## (1 0 1) La2Ba9S12 surface in C2/m, terminated by 2 S over Ba9La2S8, from the bulk band edges
HSE06 results
ionisation energy: 5.2 eV